formula, space group, theory, density of states within about 0.2 eV of the Fermi level [states/eV per atom], shear modulus (Hill average) [GPa], Young's modulus (Hill average) [GPa], elastic constant C11 [GPa], elastic constant C12 [GPa], elastic constant C13 [GPa]
PtRh₄Si₂, "R3̄m, no. 166", HSE, 0.382, 45.03, 126.6, 311.0, 267.3, 182.8